{"compound": "FeCo4Ga3", "space_group": "P4/mmm", "method": "r2SCAN meta-GGA", "stiffness matrix element C11 [GPa]": 264, "stiffness matrix element C12 [GPa]": 152, "stiffness matrix element C13 [GPa]": 138, "stiffness matrix element C33 [GPa]": 293, "stiffness matrix element C44 [GPa]": 124, "stiffness matrix element C66 [GPa]": 141}
{"compound": "Sr5CaMg6", "space_group": "Immm", "method": "r2SCAN meta-GGA", "shortest Ca–Mg bond length [angstrom]": 3.49, "shortest Sr–Mg bond length [angstrom]": 3.56}
{"compound": "La4PtPSe2", "space_group": "P2/m", "method": "r²SCAN+rVV10", "mean interband ε″ (800–2500 nm)": 13}
{"compound": "BaMnPtO6", "space_group": "P312", "method": "r2SCAN meta-GGA", "energy separation to the next valence band of the same spin [eV]": 0.06}